{"compound": "WO3(001) (monoclinic, clean surface)", "system": "ordered monolayer of the carboxylic acid C13H26O2 (R-COOH → RCOO* + H*, R = dodecyl, H* on a surface anion), areal density 1.84 nm⁻², 1-molecule supercell", "method": "BEEF-vdW on rev-vdW-DF2 geometries", "remark": "this kind of calculation missed its lab check; such changes were mostly too negative; protons moved, so the layer isn't quite the equation's product", "change in work function after coating, taken as the vacuum-level step with band bending neglected [eV]": -1.27}
{"compound": "atomic F on the Al-terminated θ-CuAl2(001) surface", "system": "4 F adatoms per cell (5.5 nm⁻²), the most weakly bound one in its preferred site while the rest remain adsorbed", "method": "rev-vdW-DF2", "F local vibrational mode (LVM) frequency, lowest of three, host frozen [1/cm]": 78, "intermediate frequency among the three frozen-host vibrational modes of the fluorine atom [1/cm]": 143, "highest of the three vibrational frequencies of F (host atoms fixed) [1/cm]": 573}
{"compound": "reaction Rh(acac)(cod)* → Rh(cyclo[CH2CH2CHCHCH2CHCHCH])(acac)* + H* on Rh(111) precovered with 3.8 NH per nm²", "system": "1.57 nm² cell, acac: acetylacetonate, cod: 1,5-cyclooctadiene", "method": "harmonic transition-state theory on r2SCAN+rVV10//rev-vdW-DF2", "remark": "the same calculation in rev-vdW-DF2 missed its lab check on clean surfaces' barriers; any barrier to entering the layer is left out; the slab's lower magnetic state isn't used; may be too fast, as any rise to the separated fragments isn't counted", "log₁₀ of the reaction probability per gas-surface collision at 300 °C, without blocking by the layer": 0.0}
{"compound": "surface dissociation step CH3C(CH)CH* + * → CH3C(C)CH* + H* on Al/Sc-terminated Al3Sc(111)", "method": "optB88-vdW//rev-vdW-DF2", "remark": "the same calculation in rev-vdW-DF2 missed its lab check", "activation energy (E_a) relative to the adsorbed reactant state [eV]": 1.49}